Simulation summary

formula  space group  method  weighted surface energy γ̄ (Wulff shape) [J/m^2]  surface area fraction of the dominant form on the equilibrium crystal shape [%]  Wulff shape flatness  elongation of the Wulff polyhedron  Wulff shape sphericity Ψ  formation energy of a 5 nm nanoparticle [eV per atom]
KSr2Nb3Ru8Sn5  #123  r2SCAN+rVV10  0.60  74  5.64  1  0.58  -0.218